r²SCAN gives MgNi4Al3 intermetallic [R-3m] a theoretical density of 5.81 g/cm³, a cohesive energy per atom of 4.43 eV/atom and a D(E_F) of 0.447 per eV per atom. GGA-PBE gives K2WBr6 (potassium tungsten bromide) [Fm-3m] a theoretical density of 4.11 g/cm³, a formation energy ΔE_cp relative to the most competing phases of 10 meV per atom, a cohesive energy per atom of 3.09 eV/atom and a D(E_F) of 0.67 per eV per atom. GGA-PBE gives KEuSiS4 [P2_1] a theoretical density of 3.10 g/cm³, a formation energy ΔE_cp relative to the most competing phases of -13 meV per atom, a cohesive energy per atom of 4.10 eV/atom and a D(E_F) of 0.71 per eV per atom. Measurements on KEuSiS4 (monoclinic) find a density of 3.345 g/cm³ (170 K, calculated from X-ray cell, X-ray diffraction). r2SCAN+rVV10 gives MgSiO2(OH)2 [P21/c] a theoretical density of 3.50 g/cm³, a formation energy ΔE_cp relative to the most competing phases of 126 meV per atom and a cohesive energy per atom of 5.08 eV/atom. In experiments on MgSiO2(OH)2 (phase H, Pnnm), the density is 3.466 g/cm³. r2SCAN+rVV10 gives Na2Ca4Te2Se3 [P-3m1] a theoretical density of 3.79 g/cm³, a formation energy ΔE_cp relative to the most competing phases of 84 meV per atom and a cohesive energy per atom of 4.05 eV/atom. r2SCAN+rVV10 predicts that Mg3SbAs [Cmmm] has a theoretical density of 3.49 g/cm³, a formation energy ΔE_cp relative to the most competing phases of 28 meV per atom and a cohesive energy per atom of 2.87 eV/atom. r2SCAN+rVV10 predicts that KAg2LaTe4 (potassium silver lanthanum telluride) [I4mm] has a theoretical density of 6.41 g/cm³, a formation energy ΔE_cp relative to the most competing phases of 44 meV per atom, a cohesive energy per atom of 3.57 eV/atom and a D(E_F) of 0.14 per eV per atom. r²SCAN predicts that EuIrSi (europium iridium silicide) [I4_1md] has a theoretical density of 9.86 g/cm³, a formation energy ΔE_cp relative to the most competing phases of 66 meV per atom, a cohesive energy per atom of 5.49 eV/atom and a D(E_F) of 1.17 per eV per atom. GGA-PBE gives TaNiSi (tantalum nickel silicide) [Pnma] a theoretical density of 10.94 g/cm³, a formation energy ΔE_cp relative to the most competing phases of -96 meV per atom, a cohesive energy per atom of 6.51 eV/atom and a D(E_F) of 0.58 per eV per atom. r²SCAN gives ZrNbAl intermetallic [I4/mmm] a theoretical density of 6.01 g/cm³, a formation energy ΔE_cp relative to the most competing phases of 49 meV per atom, a cohesive energy per atom of 5.58 eV/atom and a D(E_F) of 0.90 per eV per atom. r2SCAN+U gives Ca2MgMo3O8 (calcium magnesium molybdenum oxide) [C2/m] a theoretical density of 4.68 g/cm³ and a formation energy ΔE_cp relative to the most competing phases of 53 meV per atom. r²SCAN predicts that V3Cr2OsSi2 (vanadium chromium osmium silicide) [Pmm2] has a theoretical density of 8.38 g/cm³, a formation energy ΔE_cp relative to the most competing phases of 8 meV per atom, a cohesive energy per atom of 5.25 eV/atom and a D(E_F) of 0.52 per eV per atom. r²SCAN predicts that BaYCo2O5 (barium yttrium cobalt oxide) [Pmma] has a theoretical density of 6.25 g/cm³, a formation energy ΔE_cp relative to the most competing phases of 19 meV per atom and a cohesive energy per atom of 5.67 eV/atom. rev-vdW-DF2 gives NaBiO2 (sodium bismuth oxide) [Pm] a theoretical density of 7.15 g/cm³ and a formation energy ΔE_cp relative to the most competing phases of 53 meV per atom. r²SCAN gives RbAg(NO3)2 [C2] a theoretical density of 3.36 g/cm³ and a formation energy ΔE_cp relative to the most competing phases of 33 meV per atom. r2SCAN+rVV10 gives Ca4As2O [I4/mmm] a theoretical density of 3.19 g/cm³ and a cohesive energy per atom of 4.29 eV/atom.